DFT results

Crystal & System & Method & Remark & Diffusion barrier of the Cl_CuV_Cu pair along [$\bar{1}$01] [eV] & Diffusion barrier of the Cl_CuV_Cu pair along [1$\bar{2}$1] [eV] \\
\hline
chlorine diffusion along the CSL heterointerface of Cu(111) and Al-terminated α-phase Al$_{2}$O$_{3}$(0001) & 13:4 lattice match, 13.9° rotation, strains of -4.2% and -4.2% in Al$_{2}$O$_{3}$ & r²SCAN & this method missed its lab check; an idealized interface; the cell's two interfaces act on each other across the thin layer & 1.69 & 1.69 \\